Calculated properties

Compound; Space group; System; Method; Length of the most stretched Si–As bond at 12.5% tensile strain [Å]; Length of the most stretched Si–As bond at 15% tensile strain [Å]; Length of the most stretched Si–As bond at 17.5% tensile strain [Å]; Length of the most stretched Si–As bond at 20% tensile strain [Å]; Length of the most stretched Si–As bond at 22.5% tensile strain [Å]
Si; Fd-3m; ordered alloy with As substituting for 1 of 16 Si atoms, charge-neutral Si₁₅As cell with F-43m symmetry, under [111] uniaxial tensile stress, remaining stresses zero; r²SCAN; 2.780; 2.910; 3.047; 3.201; 3.437